Computed values

| Compound | Case | Method | Remark | Residual energy change ΔE (relaxed slab and departed species at rest minus unperturbed slab and free projectile) [eV] |
|---|---|---|---|---|
| p(2×2)-reconstructed clean Si(100) with buckled dimers | one impact of a neutral 15 eV Ar atom, incident along the normal, on a line that passes 1.79 Å from Si at the top and 0.84 Å from Si 1.4 Å below the top, slab at 0 K | PBEsol on r2SCAN geometries | not checked against measurements; one trajectory, not a mean; too near zero to tell its sign | -0.13 |
| HfO2(-111) (monoclinic, clean surface) | one impact of a neutral 50 eV Ne atom, incident along the normal, aimed at a point 0.1 Å from the highest Hf atom, on a line that passes 1.69 Å from O at the top and 0.10 Å from Hf 0.9 Å below the top, slab at 0 K | PBEsol on r2SCAN geometries | not checked against measurements; the pseudopotentials make the closest collision's repulsion too high; one trajectory, not a mean; too near zero to tell its sign | 0.11 |
| adsorbate-free W(100) | one impact of a neutral 25 eV He atom, incident along the normal, on a line that passes 1.46 Å from W at the top and 1.59 Å from W at the top, slab at 0 K | PBEsol on r2SCAN geometries | not checked against measurements; one trajectory, not a mean; too near zero to tell its sign | -0.01 |